Calculated properties

Crystal  Space group  System  Method  Remark  Result
initially clean Mo(100) with 1.3 N atoms added per nm²  -  recoil ejection of Mo from the surface, outward kick perpendicular to the surface on the Mo atom (9 Mo-Mo plus 1 Mo-N surface bonds, 0.60 Å below the top atom), 0.79 nm² supercell at 0 K  r²SCAN molecular dynamics  not checked against measurements; r2SCAN probably overstates the slab's magnetism  estimated kinetic energy remaining in the outward motion of Mo once free of the surface, given a recoil of 6.792 eV 0.17 eV; estimated kinetic energy remaining in the outward motion of Mo once free of the surface, given a recoil of 9.411 eV 2.84 eV
cubic yttria  -  Hf–Hf defect pair (Hf(Y)–Hf(Y)), charge -1, spin 1/2, on the Y site with 6 O at a mean 2.28 Å and the Y site with 6 O at a mean 2.28 Å, about C1 symmetry, nucleus: Y with 6 O at 2.25 to 2.36 Å, 3.77 Å from the atom with the most spin  DD-PBE0 on HSE06 geometries  hardly checked against measurements for such a metal; the orbital term is left out, and may be large; the isotropic part lacks core polarization  ⁸⁹Y Fermi contact coupling a_iso -28.6 MHz; ⁸⁹Y uniaxial hyperfine constant (A∥ − a_iso)/2 -3.54 MHz
model 3 of the SiO2/Si(001) interface  -  Si atom (bonded to 1 H at 1.51 Å and 3 Si at 2.35 Å; bonded to the added H; 5.0 Å into the Si from the interface) at a Si vacancy with added 3 H (charge -1; 3.3 Å into the Si from the interface) in a stack  HSE06 ΔSCF  atoms' shifts narrowly missed their lab check; one small model of the interface; the frozen core made Si's shifts 12% too large in test molecules  Si 2p BE shift (zero at the mean line inside defect-free Si) -0.49 eV
encounter complex in the gas-phase protolytic reaction of SiBr(OH)3 with H2O yielding Si(OH)4 and HBr  -  multiplicity: singlet  PBE0-D3(BJ)//ωB97X-D3(BJ)  not checked against measurements  enthalpy change from the free reactants at 298 K -28.6 kJ/mol
amorphous In-Ga-Zn oxide (In:Ga:Zn = 1:2:1)  -  Ga atom (bonded to 5 O; 3.97 Å from the defect) at an O vacancy holding two H (charge 0; as two H on metals; the missing O was bonded to 2 Ga and 1 Zn; nearest metals Zn at 1.7 Å, Ga at 1.9 Å, Ga at 2.1 Å, Ga at 3.1 Å and Zn at 3.3 Å)  HSE06 on r²SCAN geometries  such values missed their lab check; a learned potential made the glass; the sign means little, as η is near 1  nuclear quadrupole coupling constant C_Q of ⁷¹Ga -16.2 MHz
cubic boron arsenide  F-43m, No. 216  vacancy–As defect pair (V(B)–As(B)), most stable configuration of each charge state  HSE06  the spin is unsure; not checked against measurements  min eig(Pij), elastic dipole tensor, q = +1, EF − E_VBM = 0 (positive for expansion) 9.9 eV; elastic dipole P_mid (intermediate eigenvalue, positive for outward expansion of the crystal), charge +1, EF = VBM 10.3 eV; highest principal component of the elastic dipole tensor, P_max (charge state +1, Fermi level at the valence band maximum, positive for expansion of the host) 18.4 eV
W substituting for Al at the Σ5 (310)[001] symmetric tilt grain boundary in θ-CuAl2  -  with 1.1 solute atoms per square nanometre  r2SCAN  not checked against measurements; may include another fault beside the boundary  segregation energy relative to the equivalent site in bulk CuAl2 (negative if bound), most stable site -0.55 eV
homogeneous gas reaction in which RuCl2(CO)2 oxidatively adds CH4 to afford RuH(CH3)Cl2(CO)2  -  -  PBE0-D3(BJ)//ωB97X-D3(BJ)  the same calculation in ωB97M-V missed its lab check on transition metals' reaction enthalpies; a species has a lower, rearranged form  H(products) − H(reactants) at 298 K 82.7 kJ/mol
amorphous multicomponent oxide with In, Ga and Zn cations in a mole ratio of 1:1:2  -  O atom (bonded to 2 In and 2 Zn; 3.52 Å from the defect) at two interstitial H from a split H2 (charge 0; as one H on metal and a hydroxyl; the metals nearest to either H are Zn at 1.6 Å, Zn at 2.5 Å, In at 2.6 Å, In at 2.6 Å and In at 2.8 Å)  r2SCAN  such values missed their lab check; a learned potential made the glass  electric quadrupole coupling constant C_Q of the O-17 nucleus 2.19 MHz; asymmetry parameter of the nuclear quadrupole interaction 0.66
ordered Hf0.5Zr0.5O2  Pc, No. 7  Sr–La defect pair (Sr(Hf)–La(Zr)), polar orthorhombic phase, Hf and Zr in alternate (001) planes, charge 0, spin 1/2, about C1 symmetry, nucleus: Zr with 7 O at 2.11 to 2.19 Å, 2.14 Å from the atom with the most spin  DD-PBE0 on HSE06 geometries  the defect's images may have set the spin's place; the isotropic part lacks core polarization  ⁹¹Zr dipolar hyperfine term T (A∥ = a_iso + 2T) 0.28 MHz
amorphous In-Ga-Zn oxide (In:Ga:Zn = 10:1:1)  -  In atom (bonded to 5 O at 2.13 to 2.30 Å), defect-free, quenched sample 6  r2SCAN  such values missed their lab check, which had only other elements; a learned potential made the glass  quadrupole coupling constant C_Q of ¹¹⁵In 191 MHz; asymmetry parameter of the nuclear quadrupole interaction 0.58
a-Ga-Zn-O (cation ratio Ga:Zn = 2:1)  -  Ga atom (bonded to 4 O; 3.64 Å from the defect) at interstitial H (charge -1; as a hydroxyl; nearest metals Ga at 2.2 Å, Ga at 2.2 Å, Zn at 2.4 Å, Ga at 2.9 Å and Ga at 3.1 Å)  r2SCAN  not checked against measurements; a learned potential made the glass; metals trap two of the electrons; without the cell's charged background, about 0.2 eV higher per unit of positive charge; with the core hole its sign may differ  initial-state Ga 1s core-level binding energy shift relative to the Ga average in the defect-free film -0.06 eV; initial-state Ga 1s core-level shift (CLS) from the same atom's binding energy in the pristine structure -0.21 eV
a-In-Ga-O (cation ratio In:Ga = 2:1)  -  O atom (neighbours In at 2.19 Å (which has 6 O), In at 2.20 Å (5 O), In at 2.25 Å (6 O), In at 2.30 Å (6 O); 2.02 Å from the defect) at an O vacancy (charge +2; the missing O was bonded to 2 In and 2 Ga; nearest metals Ga at 2.3 Å, Ga at 2.3 Å, In at 2.4 Å, In at 2.4 Å and In at 3.6 Å)  LAK with a full core hole on r²SCAN geometries  such values missed their lab check; a learned potential made the glass  defect-induced shift of the same atom's O K-edge onset 0.10 eV; O K-edge absorption centroid shift relative to the same atom without the defect -0.67 eV
gaseous MnCp(CO)(PF3)  -  name: carbonyl(cyclopentadienyl)(trifluorophosphine)manganese  binary-encounter-Bethe (BEB) theory on G0W0 levels//ωB97X-D3(BJ)  not checked against measurements; a ground state's spin is unsure  total electron impact ionisation cross-section at 8 eV 0.101 Å²; total electron impact ionisation cross-section at 10 eV 0.702 Å²; total electron impact ionisation cross-section at 12 eV 1.65 Å²; total electron impact ionisation cross-section at 15 eV 3.41 Å²; total electron impact ionisation cross-section at 20 eV 7.70 Å²; total electron impact ionisation cross-section at 30 eV 15.1 Å²
amorphous In-Zn oxide (In:Zn = 5:1)  -  In atom (with a share of the trapped electrons; neighbours O at 2.09, 2.19, 2.27 and 2.56 Å; nearest metal In at 3.20 Å; 1.71 Å from the defect) at an O vacancy with one H 3.4 Å away (charge -1; as H on metal; the missing O was bonded to 3 In and 1 Zn; the metals nearest to the vacant site are In at 1.7 Å, In at 2.0 Å, In at 2.4 Å, In at 2.5 Å and Zn at 3.7 Å)  r2SCAN  not checked against measurements; a learned potential made the glass; the structure isn't a minimum in HSE06; it may ionize in a larger cell; metals trap two of the electrons, and in HSE06 such forms are almost never as stable as charge +1; without the cell's charged background, about 0.2 eV higher per unit of positive charge; with the core hole its sign may differ  initial-state In 1s core-level binding energy shift relative to the In average in the defect-free film 0.38 eV; initial-state In 1s core-level shift (CLS) from the same atom's binding energy in the pristine structure 0.36 eV
InGaZnO4 (R3m) with P on 11.1% of the Zn sites (1.4×10²¹ cm⁻³)  -  crystal with Ga and Zn in separate layers, periodic array of neutral dopants, at the undoped r2SCAN lattice, site symmetry m, no spin-orbit coupling  HSE06 on r²SCAN geometries  not checked against measurements; the host is distorted throughout the cell; another form is close in energy, and other methods may prefer it  doped-to-undoped band velocity ratio at the Fermi surface, corrected for supercell band folding 0.94; spectral weight of the unfolded band at the Fermi surface 88 %; P-projected weight of the band at EF 1.5 %; contribution of the replaced host atom to the band at the Fermi surface before doping 0.9 %
reaction of Ni(dmap)2 with CH3 in the gas phase to form Ni(CH3N(CH3)CH2C(CH3)O)(dmap) + CH4  -  dmap: 1-dimethylamino-2-propoxide  transition-state theory with Eckart tunneling on ωB97M-V//ωB97X-D3(BJ)  not checked against measurements  base-10 logarithm of the limiting high-pressure rate constant k∞ in cm³ molecule⁻¹ s⁻¹ at 100 °C -15.8; base-10 logarithm of the limiting high-pressure rate constant k∞ in cm³ molecule⁻¹ s⁻¹ at 200 °C -15.1; base-10 logarithm of the limiting high-pressure rate constant k∞ in cm³ molecule⁻¹ s⁻¹ at 300 °C -14.7; base-10 logarithm of the limiting high-pressure rate constant k∞ in cm³ molecule⁻¹ s⁻¹ at 400 °C -14.3
2H-tungsten diselenide  P6_3/mmc, No. 194  O–Cl defect pair (O(Se)–Cl(Se)), 2H phase, experimental lattice parameters, 0 charge state, Cs symmetry  RPBE  -  O–W separation averaged over 3 neighbours of the defect's oxygen atom (72-site supercell, single-k-point sampling) 2.071 Å; Cl–W separation averaged over 2 neighbours of the defect's chlorine atom (72-site supercell, single-k-point sampling) 2.512 Å
amorphous TiSi2O6  -  one Cl2 molecule, at one cell's bottleneck, in a ring of 2 Ti, 4 Si and 6 O atoms, centred 2.27 Å from the nearest atom of the undisturbed glass, closest contact Cl to O 2.69 Å  rev-vdW-DF2 on r²SCAN+rVV10 geometries  not checked against measurements; a learned potential made the glass; bonds of the glass change; for the intact gas, which may also react with the glass  permeation activation energy EP (maximum along the most favorable pathway through the glass, measured from the free gas) 1.40 eV; percolation barrier for diffusion through the glass, measured from the deepest site 1.91 eV
α-cristobalite SiO2 (101) with silanol number αOH = 4.9 nm⁻² (single silanols)  -  C atom (in C9H21O3Ti; bonded to 3 H and C; one of 6 alike) of the adsorbed product of the step O-SiMe3* + Ti(OiPr)4 → O-Ti(OiPr)3* + SiMe3(OiPr) (earlier: SiMe3(NMe2) binds at O-H and loses NMe2 as HNMe2), coverage = 0.61/nm2  PBEsol ΔSCF on r²SCAN+rVV10 geometries  its lab check passed, but had no case like this; the product may have lower forms  C 1s core ionization energy (relative to the vacuum level of the surface with no adsorbate, calibrated using one experimental peak) 290.22 eV
(0001) face of β-Si3N4 carrying 6.0 NH2 and 6.0 NH groups per nm², with 5.3 HCl per nm² added  -  one impact of a neutral 25 eV Ar atom, perpendicular incidence, target point 0.1 Å from the highest Si, line 1.22 Å from H lying 4.1 Å above the top and 0.33 Å from H lying 3.1 Å above the top, substrate at 0 K  r²SCAN molecular dynamics  not checked against measurements; the total energy wasn't well conserved; one trajectory, not a mean  outgoing kinetic energy of the scattered argon projectile 3.71 eV; Ar energy retention on reflection 14.8 %; rotational and vibrational kinetic energy of the NH4 (loose before the impact) ejected from the front (as it comes clear) 0.73 eV; energy along the normal that the NH4 (loose before the impact) ejected from the front lacks to escape 2.71 eV; lateral kinetic energy of the NH4 (loose before the impact) ejected from the front (as it comes clear) 0.33 eV
SiMe3(NMe2) adsorbed on bare 4H-SiC(11-20)  -  not dissociated, surface concentration 0.93E14 cm-2  ωB97M-V//r²SCAN+rVV10  the same calculation in r2SCAN+rVV10 missed its lab check; at best metastable, as a reacted form is lower in r2SCAN+rVV10  electronic adsorption energy ΔE_ads, exothermic negative -2.00 eV
amorphous In-Ga-Zn oxide (In:Ga:Zn = 5:1:3)  -  O atom (bonded to 2 In and 2 Zn; 3.30 Å from the defect) at interstitial H (charge -1; as a hydroxyl; nearest metals Zn at 2.3 Å, In at 2.6 Å, Ga at 2.8 Å, In at 2.9 Å and Zn at 3.0 Å)  r2SCAN  not checked against measurements; a learned potential made the glass; it may ionize in a larger cell; metals trap two of the electrons, and in HSE06 such forms are almost never as stable as charge +1; without the cell's charged background, about 0.2 eV higher per unit of positive charge; with the core hole its sign may differ  initial-state O 1s core-level binding energy shift relative to the O average in the defect-free film -0.17 eV; initial-state O 1s core-level shift (CLS) from the same atom's binding energy in the pristine structure 0.11 eV
a free-standing (111) film of 6 cation layers cut from polar orthorhombic (Pca21) ZrO2  -  polar axis c, with 1 × (OH⁻ added on the positive face and H⁺ added on the negative face), doped with 1 Ti for Zr per 46 Å² cell, dopants in the outermost cation layer at the polarization's positive face  one-shot HSE06 on r²SCAN+rVV10 orbitals and geometries  the same calculation in r2SCAN+rVV10 missed its lab check  dopant segregation energy from the center of the film (negative when segregation is favored) -0.371 eV per Ti
α-beryllia  -  Au interstitial migration, path: the lowest for long-range travel within one plane, charge +1  HSE06  a rival form or path lies close; not checked against measurements  lowest principal component of the activation elastic dipole tensor, transition state minus the orientation average of the ground state (positive if the crystal expands) -6.6 eV; intermediate principal value of the saddle-point elastic dipole tensor relative to the orientation-averaged ground state (positive = expansive) 1.3 eV; ΔP_max, largest principal elastic dipole of the transition state after subtracting the orientation-averaged ground-state dipole (positive for dilatation of the crystal) 13.1 eV
gaseous Mo(OSiH2OSiH2N(CH3)2)(N(CH3)2)3  -  -  r²SCAN-D4//ωB97X-D3(BJ)  -  singlet–triplet gap (ET − ES) 24.5 kJ/mol
germanium  -  Be substitutional, expt. lattice, q = -2, Td  HSE06  -  Be–Ge separation averaged over 4 neighbours of the defect's beryllium atom (64-site supercell, single-k-point sampling) 2.241 Å
the aqueous oxidation of the Si-H bond of SiH2(SiH3)-H (a cluster model of silicon) by H2O2 with F⁻  -  3 further explicit waters, etchant at 1 mol/L, its parts already together, an alternative to the lowest path found, multistep oxidation  r²SCAN-D4/SMD//B3LYP-D4  this method missed its lab check  free energy of activation ΔG_act (25 °C, max. rise from reactants or any prior minimum) 81.1 kJ/mol
reaction SiH3N(CH3)2* → SiH2N(CH3)2* + H* on Si-terminated IrSi(011) (axes b < a < c) precovered with 3.8 PF3 per nm²  -  supercell area of 1.57 nm²  r²SCAN+rVV10//rev-vdW-DF2  the same calculation in rev-vdW-DF2 missed its lab check on clean surfaces' barriers; the layer rearranges into a higher form than its reference, and a lower one may exist  activation energy (Ea) relative to the adsorbed reactant state 0.44 eV
amorphous In-Zn oxide (In:Zn = 1:5)  -  O atom (of a hydroxyl; neighbours Zn at 2.03 Å (which has 4 O), Zn at 2.13 Å (5 O), In at 2.19 Å (5 O); H at 1.011 Å; 1.01 Å from the defect) at interstitial H (charge -1; as a hydroxyl; nearest metals Zn at 2.5 Å, Zn at 2.6 Å, Zn at 2.6 Å, Zn at 2.7 Å and In at 2.7 Å)  LAK on r²SCAN geometries  such values missed their lab check; a learned potential made the glass; it may ionize in a larger cell; metals trap two of the electrons, and in HSE06 such forms are almost never as stable as charge +1; includes a lasting rearrangement of the glass  electric quadrupole coupling constant C_Q of the O-17 nucleus -4.09 MHz; asymmetry parameter of the nuclear quadrupole interaction 0.62
InGaZnO4  P2/m  Li on Zn's site next to W on In's site, Ga and Zn ordered in rows, charge +1, spin 1/2, on the In site with 6 O at a mean 2.19 Å, about C1 symmetry, nucleus: Li with 5 O at 1.93 to 2.23 Å, part of the defect, 3.62 Å from the atom with the most spin  HSE06  sensitive to the k-mesh  ⁷Li principal hyperfine coupling constant of smallest magnitude -0.52 MHz; ⁷Li A-tensor eigenvalue with the second-largest absolute value -0.62 MHz; ⁷Li A-tensor eigenvalue with the largest absolute value 1.07 MHz
interstitial H in amorphous In-Si-Zn-O with an In:Si:Zn atomic ratio of 3:1:2  -  18 sites able to capture electrons sampled, EF − E_CBM = 0  HISS  a learned potential made the glass; not checked against measurements  proportion of sites with equilibrium charge state +1 83 %; proportion of sites with equilibrium charge state -1 17 %